Computed values

crystal; space group; system; method; remark; formation enthalpy [eV]
monoclinic In7AlAs5Sb3; Pm; neutral interstitial In (In_{i}), 32-atom supercell, referenced to the pure elements; PBEsol+D3(BJ); doubtful: it includes the strain energy of another functional's geometry; 1.89
trigonal Nb5WC3N3; P3m1; neutral N vacancy (VN) (site 1 of 3), 48-atom supercell, referenced to the pure elements; DFT-PBEsol; -; 3.82